Computed values

## Gd-doped m-ZrO2 (P21/c), 12.5 cat% Gd, with 3.12% compensating O vacancies, in-plane lattice fixed to the polar phase's (111) plane at +2% biaxial strain, most stable orientation of this phase, one Zr28Gd4O62 special quasirandom structure
DFT (r2SCAN) results
remark: not checked against measurements
pseudocubic short-axis length: 5.064 Å
intermediate pseudocubic lattice parameter: 5.204 Å
pseudocubic long-axis length: 5.375 Å

## Si(100)-(2×1)-H with singly H-terminated dimer atoms, reaction Si-H* + Hf(NEtMe)4 → Si-NEtMe* + HfH(NEtMe)3 (ligand's swap with surface hydrogen), 1.18 nm² supercell
r2SCAN+rVV10 results
ΔZPE_ads before reaction: 0.01 eV
difference in zero-point energy between the separated products and the separated reactants (products minus reactants): -0.01 eV

## gas-phase reaction ZnF2 → ZnF + F
r2SCAN+rVV10//PBE0-D3(BJ) results
ΔH_rxn at 298 K: 497.6 kJ/mol

## amorphous multicomponent oxide with In, Ga and Zn cations in a mole ratio of 4:1:1, Ga atom (bonded to 4 O; 3.72 Å from the defect) at an O vacancy (charge +2; the missing O was bonded to 3 In and 1 Zn; nearest metals In at 2.4 Å, In at 2.4 Å, In at 2.5 Å, Zn at 2.5 Å and Zn at 3.2 Å)
LAK on r2SCAN geometries results
remark: such values missed their lab check; a learned potential made the glass
⁷¹Ga quadrupolar coupling constant C_Q: -19.5 MHz